Simulation summary

## VPd6Au2 (space group C2/m, No. 12), shear strain of +3% between the [001] and [010] directions
PBEsol+DMFT results
largest paramagnetic-state d-shell local moment at long times: 1.642 μ_B
maximum short-time (τ = 0) d-shell moment: 2.394 μ_B
quasiparticle mass enhancement: 1.974

## MnNiSeS (space group Pmm2, No. 25), uniaxial strain ∥ [010]: +1%
PBEsol+DMFT results
largest paramagnetic-state d-shell local moment at long times: 1.450 μ_B
maximum short-time (τ = 0) d-shell moment: 2.507 μ_B
quasiparticle mass enhancement: 2.198

## Sr2NiO3Br (space group P4/nmm, No. 129)
PBEsol+DMFT results
largest paramagnetic-state d-shell local moment at long times: 0.904 μ_B
maximum short-time (τ = 0) d-shell moment: 1.448 μ_B
quasiparticle mass enhancement: 2.658

## LaMn3O4 (space group Pm-3n, No. 223)
PBEsol+DMFT results
largest paramagnetic-state d-shell local moment at long times: 4.547 μ_B
maximum short-time (τ = 0) d-shell moment: 4.597 μ_B